First-principles data

Crystal  Case  Theory  Remark  Log10 of the forward rate constant in s⁻¹ (200 °C)  Log10 of the forward rate constant in s⁻¹ (300 °C)  Log10 of the forward rate constant in s⁻¹ (400 °C)  Log10 of the backward rate constant in s⁻¹ (300 °C, per site at unit coverages)
reaction cyclo[C(CH2CH3)CH(O)CHCHCHCH]* → PhEt* + O* on Ru(10-15)  PhEt: ethylbenzene  harmonic transition-state theory on r2SCAN+rVV10//rev-vdW-DF2  the same calculation in rev-vdW-DF2 missed its lab check on barriers  10.9  11.4  11.8  -3.4